Relaxed structures from a DFT study of interstitial H at the Ga core of the 30° Shockley partial in GaP (F-43m)

They can include metastable forms and reference structures, such as a clean host or a free molecule. Learned potentials proposed many of the starting structures, and made any amorphous part.

The defect in the perfect supercell (Ga288HP288, net moment 1 μB), relaxed in r2SCAN:
577
Lattice="20.0321 -18.8864 0 20.0321 18.8864 0 0 0 15.4207" pbc="T T T"
P 20.031 -16.523 -0.001
Ga 22.257 -15.738 -0.001
P 15.58 -13.37 -0.001
P 22.255 -13.377 -0.001
Ga 17.807 -12.586 -0.001
Ga 24.481 -12.593 -0.001
P 17.805 -10.227 -0.002
P 24.477 -10.231 0
Ga 26.703 -9.45 -0.001
P 26.703 -7.085 0.003
Ga 28.924 -6.291 0.016
P 28.931 -3.928 0.001
P 35.615 -3.929 0
P 37.84 -0.781 -0.001
P 31.151 -0.742 0.012
Ga 0.002 0.003 -0.001
Ga 6.676 -0.001 -0.001
Ga 26.706 0.005 0
Ga 33.389 0.019 0.005
P 26.708 2.366 -0.002
P 33.386 2.376 0
Ga 8.902 3.144 -0.001
Ga 28.931 3.159 0
Ga 35.614 3.158 0
P 15.581 5.501 0
P 28.933 5.517 -0.002
Ga 11.126 6.293 0.002
Ga 17.805 6.293 -0.001
Ga 31.159 6.302 -0.001
P 11.127 8.652 -0.001
P 17.807 8.654 0
Ga 13.369 9.411 0.024
Ga 20.031 9.442 -0.001
P 20.032 11.804 -0.001
Ga 17.811 15.743 -0.001
Ga 31.127 -3.088 0.055
P 13.395 11.775 0.067
Ga 18.919 -15.736 1.926
P 18.917 -13.376 1.926
P 25.595 -13.379 1.926
Ga 14.467 -12.585 1.927
Ga 21.143 -12.59 1.926
P 14.466 -10.226 1.926
P 21.141 -10.23 1.927
P 27.819 -10.232 1.926
Ga 10.014 -9.439 1.926
Ga 16.692 -9.441 1.926
Ga 23.366 -9.444 1.927
P 10.015 -7.079 1.926
P 16.693 -7.081 1.926
P 23.365 -7.083 1.928
P 30.044 -7.089 1.93
Ga 12.241 -6.293 1.926
Ga 18.919 -6.296 1.925
Ga 25.59 -6.298 1.928
Ga 32.262 -6.292 1.94
P 5.563 -3.933 1.926
P 12.241 -3.934 1.926
P 18.92 -3.936 1.925
P 25.594 -3.935 1.927
P 32.272 -3.929 1.93
Ga 7.789 -3.147 1.926
Ga 14.467 -3.148 1.926
Ga 21.145 -3.148 1.925
Ga 27.817 -3.142 1.931
Ga 34.499 -3.141 1.927
P 1.112 -0.786 1.926
P 7.789 -0.787 1.926
P 14.467 -0.788 1.925
P 21.145 -0.787 1.925
P 27.819 -0.78 1.928
P 34.499 -0.781 1.927
Ga 3.338 0.001 1.926
Ga 10.015 -0.001 1.926
Ga 16.694 -0.003 1.925
Ga 23.369 0.001 1.926
Ga 30.037 0.027 1.941
Ga 36.726 0.005 1.926
P 3.338 2.361 1.926
P 10.015 2.358 1.926
P 16.694 2.356 1.926
P 23.37 2.362 1.925
P 30.042 2.382 1.932
P 36.724 2.365 1.926
Ga 5.564 3.147 1.926
Ga 12.242 3.143 1.926
Ga 18.919 3.146 1.926
Ga 25.594 3.152 1.926
Ga 32.272 3.158 1.929
P 12.243 5.502 1.927
P 18.919 5.507 1.926
P 25.595 5.512 1.926
P 32.272 5.517 1.927
Ga 7.789 6.293 1.925
Ga 14.475 6.271 1.938
Ga 21.144 6.296 1.926
Ga 27.819 6.302 1.926
P 14.483 8.622 1.949
P 21.145 8.657 1.926
P 27.821 8.662 1.926
Ga 10.015 9.431 1.925
Ga 16.696 9.436 1.93
Ga 23.37 9.445 1.926
P 16.699 11.801 1.928
P 23.37 11.806 1.926
Ga 18.923 12.588 1.929
Ga 25.595 12.594 1.926
P 18.919 14.951 1.927
Ga 21.145 15.74 1.926
P 20.031 -16.524 3.854
Ga 22.257 -15.738 3.854
P 15.579 -13.375 3.854
P 22.256 -13.377 3.854
Ga 17.805 -12.589 3.854
Ga 24.483 -12.591 3.853
P 11.127 -10.225 3.854
P 17.804 -10.229 3.854
P 24.482 -10.23 3.854
Ga 13.353 -9.44 3.854
Ga 20.029 -9.443 3.854
Ga 26.708 -9.445 3.853
P 13.353 -7.08 3.853
P 20.029 -7.082 3.854
P 26.707 -7.083 3.854
Ga 8.902 -6.293 3.853
Ga 15.579 -6.295 3.853
Ga 22.254 -6.295 3.855
Ga 28.932 -6.296 3.856
P 8.902 -3.933 3.853
P 15.58 -3.935 3.853
P 22.256 -3.934 3.854
P 28.933 -3.934 3.854
P 35.61 -3.935 3.853
Ga 17.807 -3.15 3.853
Ga 4.451 -3.146 3.854
Ga 11.128 -3.147 3.853
Ga 24.481 -3.147 3.854
Ga 31.156 -3.142 3.858
P 4.451 -0.785 3.854
P 11.128 -0.788 3.854
P 17.807 -0.791 3.852
P 24.481 -0.785 3.854
P 31.158 -0.78 3.855
P 37.837 -0.785 3.854
Ga -0.001 0.002 3.854
Ga 6.677 0.001 3.854
Ga 13.355 -0.003 3.854
Ga 20.032 -0.001 3.853
Ga 26.705 0.005 3.855
Ga 33.384 0.006 3.855
P 6.677 2.361 3.854
P 13.355 2.357 3.854
P 20.032 2.359 3.853
P 26.706 2.366 3.854
P 33.385 2.366 3.854
Ga 8.903 3.147 3.853
Ga 15.584 3.136 3.857
Ga 22.257 3.149 3.853
Ga 28.929 3.162 3.858
Ga 35.611 3.152 3.854
P 8.903 5.508 3.853
P 15.587 5.492 3.861
P 22.258 5.509 3.853
P 28.931 5.519 3.855
Ga 11.13 6.292 3.853
Ga 17.808 6.292 3.855
Ga 24.482 6.298 3.853
Ga 31.158 6.302 3.854
P 11.13 8.653 3.854
P 17.811 8.654 3.856
P 24.484 8.659 3.853
Ga 13.358 9.435 3.855
Ga 20.035 9.442 3.855
Ga 26.708 9.448 3.853
P 13.353 11.8 3.856
P 20.035 11.804 3.856
P 26.709 11.808 3.853
Ga 15.579 12.589 3.851
Ga 22.259 12.592 3.855
P 22.257 14.953 3.854
Ga 17.805 15.74 3.853
Ga 18.918 -15.737 5.781
P 18.918 -13.376 5.781
P 25.596 -13.378 5.781
Ga 14.466 -12.587 5.781
Ga 21.144 -12.59 5.781
P 14.465 -10.227 5.781
P 21.143 -10.23 5.781
P 27.821 -10.231 5.781
Ga 10.014 -9.438 5.781
Ga 16.691 -9.442 5.781
Ga 23.369 -9.443 5.781
P 10.015 -7.079 5.781
P 16.691 -7.082 5.781
P 23.368 -7.082 5.781
P 30.047 -7.084 5.781
Ga 12.241 -6.293 5.781
Ga 18.916 -6.296 5.781
Ga 25.594 -6.296 5.781
Ga 32.274 -6.301 5.781
P 5.564 -3.932 5.781
P 12.241 -3.934 5.781
P 18.919 -3.936 5.781
P 25.595 -3.934 5.781
P 32.272 -3.936 5.781
Ga 7.79 -3.146 5.781
Ga 14.467 -3.149 5.781
Ga 21.143 -3.148 5.781
Ga 27.819 -3.145 5.781
Ga 34.498 -3.146 5.781
P 1.112 -0.786 5.781
P 7.79 -0.786 5.781
P 14.468 -0.79 5.781
P 21.144 -0.787 5.781
P 27.82 -0.784 5.781
P 34.498 -0.785 5.781
Ga 3.338 0.001 5.781
Ga 10.016 0 5.781
Ga 16.696 -0.009 5.781
Ga 23.368 0.001 5.781
Ga 30.044 0.008 5.781
Ga 36.724 0.002 5.781
P 16.698 2.348 5.781
P 3.338 2.362 5.781
P 10.016 2.36 5.781
P 23.369 2.362 5.781
P 30.044 2.369 5.781
P 36.724 2.363 5.781
Ga 5.564 3.148 5.781
Ga 12.243 3.145 5.781
Ga 18.921 3.145 5.781
Ga 25.593 3.152 5.781
Ga 32.271 3.154 5.781
P 12.243 5.505 5.781
P 18.922 5.505 5.781
P 25.594 5.513 5.781
P 32.271 5.514 5.781
Ga 7.791 6.295 5.781
Ga 14.469 6.29 5.781
Ga 21.146 6.295 5.781
Ga 27.817 6.306 5.781
P 14.469 8.652 5.781
P 21.149 8.656 5.781
P 27.82 8.664 5.781
Ga 10.017 9.44 5.781
Ga 16.694 9.441 5.781
Ga 23.372 9.445 5.781
P 16.692 11.804 5.781
P 23.373 11.806 5.781
Ga 18.918 12.591 5.781
Ga 25.597 12.594 5.781
P 18.917 14.952 5.781
Ga 21.143 15.74 5.781
P 20.031 -16.524 7.708
Ga 22.257 -15.738 7.708
P 15.579 -13.375 7.708
P 22.256 -13.377 7.708
Ga 17.805 -12.589 7.708
Ga 24.483 -12.591 7.708
P 11.127 -10.225 7.708
P 17.804 -10.229 7.708
P 24.482 -10.23 7.708
Ga 13.353 -9.44 7.708
Ga 20.029 -9.443 7.708
Ga 26.708 -9.445 7.709
P 13.353 -7.08 7.709
P 20.029 -7.082 7.708
P 26.707 -7.083 7.708
Ga 8.902 -6.293 7.709
Ga 15.579 -6.295 7.709
Ga 22.254 -6.295 7.707
Ga 28.932 -6.296 7.706
P 8.902 -3.933 7.708
P 15.58 -3.935 7.709
P 22.256 -3.934 7.708
P 28.933 -3.934 7.708
P 35.61 -3.935 7.709
Ga 17.807 -3.15 7.71
Ga 4.451 -3.146 7.708
Ga 11.128 -3.147 7.708
Ga 24.481 -3.147 7.708
Ga 31.157 -3.142 7.704
P 4.451 -0.785 7.708
P 11.128 -0.788 7.708
P 17.807 -0.791 7.71
P 24.481 -0.785 7.708
P 31.158 -0.78 7.707
P 37.837 -0.785 7.708
Ga -0.001 0.002 7.708
Ga 6.677 0.001 7.708
Ga 13.355 -0.003 7.708
Ga 20.032 -0.001 7.709
Ga 26.705 0.005 7.707
Ga 33.384 0.006 7.707
P 6.677 2.361 7.708
P 13.355 2.357 7.708
P 20.032 2.359 7.709
P 26.706 2.366 7.707
P 33.385 2.366 7.708
Ga 8.903 3.147 7.709
Ga 15.584 3.136 7.705
Ga 22.257 3.149 7.709
Ga 28.929 3.162 7.704
Ga 35.611 3.152 7.708
P 8.903 5.508 7.709
P 15.587 5.492 7.701
P 22.258 5.509 7.709
P 28.931 5.519 7.707
Ga 11.13 6.292 7.709
Ga 17.808 6.292 7.707
Ga 24.482 6.298 7.709
Ga 31.158 6.302 7.707
P 11.13 8.653 7.708
P 17.811 8.654 7.706
P 24.484 8.659 7.709
Ga 13.357 9.435 7.707
Ga 20.035 9.442 7.707
Ga 26.708 9.448 7.709
P 13.353 11.8 7.706
P 20.035 11.804 7.706
P 26.709 11.808 7.709
Ga 15.579 12.589 7.711
Ga 22.259 12.592 7.707
P 22.257 14.953 7.708
Ga 17.805 15.74 7.709
Ga 18.919 -15.736 9.636
P 18.917 -13.376 9.636
P 25.595 -13.379 9.636
Ga 14.467 -12.585 9.635
Ga 21.143 -12.59 9.636
P 14.466 -10.226 9.636
P 21.141 -10.23 9.635
P 27.819 -10.232 9.636
Ga 10.014 -9.439 9.636
Ga 16.692 -9.441 9.636
Ga 23.366 -9.444 9.635
P 10.015 -7.079 9.636
P 16.693 -7.081 9.636
P 23.365 -7.083 9.634
P 30.044 -7.089 9.632
Ga 12.241 -6.293 9.636
Ga 18.919 -6.296 9.636
Ga 25.59 -6.298 9.634
Ga 32.262 -6.292 9.622
P 5.563 -3.933 9.636
P 12.241 -3.934 9.636
P 18.92 -3.936 9.637
P 25.594 -3.935 9.635
P 32.272 -3.929 9.632
Ga 7.789 -3.147 9.636
Ga 14.467 -3.148 9.636
Ga 21.145 -3.148 9.637
Ga 27.817 -3.142 9.631
Ga 34.499 -3.142 9.634
P 1.112 -0.786 9.636
P 7.789 -0.787 9.636
P 14.467 -0.788 9.637
P 21.145 -0.787 9.637
P 27.819 -0.78 9.634
P 34.499 -0.781 9.635
Ga 3.338 0.001 9.636
Ga 10.015 -0.001 9.636
Ga 16.694 -0.003 9.636
Ga 23.369 0.001 9.636
Ga 30.037 0.027 9.621
Ga 36.726 0.005 9.635
P 3.338 2.361 9.636
P 10.015 2.358 9.636
P 16.694 2.356 9.636
P 23.37 2.362 9.637
P 30.042 2.381 9.63
P 36.724 2.365 9.636
Ga 5.564 3.147 9.636
Ga 12.242 3.143 9.636
Ga 18.919 3.146 9.636
Ga 25.594 3.152 9.636
Ga 32.272 3.158 9.633
P 12.243 5.502 9.635
P 18.919 5.507 9.636
P 25.595 5.512 9.636
P 32.272 5.517 9.635
Ga 7.789 6.293 9.637
Ga 14.475 6.271 9.624
Ga 21.144 6.296 9.636
Ga 27.819 6.302 9.636
P 14.483 8.622 9.613
P 21.145 8.657 9.636
P 27.821 8.662 9.636
Ga 10.016 9.431 9.637
Ga 16.696 9.436 9.632
Ga 23.37 9.445 9.636
P 16.699 11.801 9.634
P 23.37 11.806 9.636
Ga 18.923 12.588 9.633
Ga 25.595 12.594 9.636
P 18.919 14.951 9.635
Ga 21.145 15.74 9.636
Ga 28.924 -6.291 11.546
Ga 31.127 -3.087 11.507
P 31.151 -0.741 11.55
Ga 13.369 9.411 11.538
P 13.395 11.775 11.495
P 20.032 -16.523 11.563
Ga 22.257 -15.738 11.563
P 15.58 -13.37 11.563
P 22.255 -13.377 11.563
Ga 17.807 -12.586 11.563
Ga 24.481 -12.593 11.563
P 11.128 -10.225 11.564
P 17.805 -10.227 11.563
P 24.477 -10.231 11.562
Ga 13.354 -9.439 11.564
Ga 20.031 -9.442 11.564
Ga 26.703 -9.45 11.563
P 13.354 -7.08 11.564
P 20.032 -7.082 11.564
P 26.702 -7.085 11.559
Ga 8.902 -6.293 11.564
Ga 15.58 -6.294 11.564
Ga 22.257 -6.295 11.564
P 8.902 -3.933 11.564
P 15.58 -3.934 11.564
P 22.258 -3.934 11.564
P 28.931 -3.929 11.561
P 35.615 -3.929 11.562
Ga 4.45 -3.147 11.564
Ga 11.128 -3.147 11.564
Ga 17.806 -3.149 11.564
Ga 24.484 -3.147 11.564
P 4.45 -0.787 11.564
P 11.128 -0.787 11.564
P 17.807 -0.789 11.564
P 24.483 -0.786 11.564
P 37.84 -0.781 11.563
Ga 0.002 0.003 11.563
Ga 6.676 -0.001 11.563
Ga 13.354 -0.001 11.564
Ga 20.032 0 11.564
Ga 26.706 0.005 11.562
Ga 33.389 0.019 11.557
P 6.675 2.358 11.564
P 13.354 2.359 11.564
P 20.032 2.36 11.564
P 26.708 2.366 11.563
P 33.386 2.376 11.562
Ga 8.902 3.144 11.563
Ga 15.581 3.143 11.564
Ga 22.256 3.149 11.564
Ga 28.931 3.159 11.562
Ga 35.614 3.158 11.562
P 8.9 5.503 11.564
P 15.581 5.501 11.562
P 22.257 5.509 11.564
P 28.933 5.517 11.563
Ga 11.126 6.293 11.56
Ga 17.805 6.293 11.563
Ga 24.482 6.298 11.564
Ga 31.159 6.302 11.563
P 11.127 8.652 11.563
P 17.807 8.654 11.562
P 24.483 8.659 11.564
Ga 20.031 9.442 11.563
Ga 26.707 9.447 11.564
P 20.032 11.804 11.563
P 26.708 11.807 11.564
Ga 15.6 12.595 11.565
Ga 22.257 12.592 11.564
P 22.256 14.952 11.563
Ga 17.812 15.744 11.563
Ga 18.925 -15.728 13.491
P 18.921 -13.37 13.491
P 25.584 -13.391 13.491
Ga 14.467 -12.585 13.491
Ga 21.147 -12.587 13.491
P 27.79 -10.263 13.491
P 14.467 -10.226 13.491
P 21.144 -10.227 13.491
Ga 10.014 -9.439 13.491
Ga 16.693 -9.441 13.491
Ga 23.37 -9.442 13.491
Ga 32.272 -7.256 13.491
P 10.015 -7.079 13.491
P 16.693 -7.081 13.491
P 23.371 -7.081 13.491
P 29.965 -7.112 13.492
Ga 12.241 -6.293 13.491
Ga 18.919 -6.295 13.491
Ga 25.598 -6.296 13.491
H 32.275 -5.072 13.491
P 5.563 -3.933 13.491
P 12.241 -3.933 13.491
P 18.92 -3.935 13.491
P 25.598 -3.934 13.491
P 32.273 -3.654 13.491
Ga 7.789 -3.147 13.491
Ga 14.467 -3.148 13.491
Ga 21.145 -3.147 13.491
Ga 27.82 -3.141 13.491
Ga 34.564 -3.087 13.491
P 1.11 -0.787 13.491
P 7.789 -0.787 13.491
P 14.467 -0.788 13.491
P 21.145 -0.787 13.491
P 27.82 -0.78 13.491
P 34.515 -0.742 13.491
Ga 3.336 -0.002 13.491
Ga 10.016 0 13.491
Ga 16.694 -0.002 13.491
Ga 23.37 0.002 13.491
Ga 30.039 0.019 13.491
Ga 36.742 0.026 13.491
P 3.333 2.356 13.491
P 10.016 2.36 13.491
P 16.694 2.357 13.491
P 23.37 2.362 13.491
P 30.045 2.376 13.491
P 36.731 2.38 13.491
Ga 5.558 3.139 13.491
Ga 12.241 3.149 13.491
Ga 18.918 3.147 13.491
Ga 25.594 3.152 13.491
Ga 32.272 3.158 13.491
P 12.241 5.509 13.491
P 18.918 5.507 13.491
P 25.595 5.512 13.491
P 32.273 5.517 13.491
Ga 7.774 6.273 13.491
Ga 14.471 6.292 13.491
Ga 21.143 6.296 13.491
Ga 27.819 6.302 13.491
P 14.468 8.651 13.492
P 21.144 8.657 13.491
P 27.82 8.662 13.491
Ga 9.983 9.411 13.492
Ga 16.692 9.431 13.491
Ga 23.369 9.445 13.491
P 16.698 11.797 13.491
P 23.37 11.805 13.491
Ga 18.921 12.59 13.491
Ga 25.595 12.593 13.491
P 18.918 14.952 13.491
Ga 21.144 15.739 13.491
P 11.128 -10.225 15.419
Ga 13.354 -9.439 15.419
Ga 20.032 -9.442 15.419
P 13.354 -7.08 15.419
P 20.032 -7.082 15.419
Ga 8.902 -6.293 15.419
Ga 15.58 -6.294 15.419
Ga 22.257 -6.295 15.419
P 8.902 -3.933 15.419
P 15.58 -3.934 15.419
P 22.258 -3.934 15.419
Ga 4.45 -3.147 15.419
Ga 11.128 -3.147 15.419
Ga 17.806 -3.149 15.419
Ga 24.483 -3.147 15.419
P 4.45 -0.787 15.419
P 11.128 -0.787 15.419
P 17.807 -0.789 15.419
P 24.483 -0.785 15.419
Ga 13.354 -0.001 15.419
Ga 20.032 0 15.419
P 6.675 2.358 15.419
P 13.354 2.359 15.418
P 20.032 2.36 15.419
Ga 15.581 3.143 15.419
Ga 22.256 3.149 15.419
P 8.9 5.503 15.419
P 22.257 5.509 15.419
Ga 24.482 6.298 15.419
P 24.483 8.659 15.419
Ga 26.707 9.447 15.419
P 26.708 11.807 15.419
Ga 15.599 12.595 15.418
Ga 22.257 12.592 15.419
P 22.256 14.952 15.419
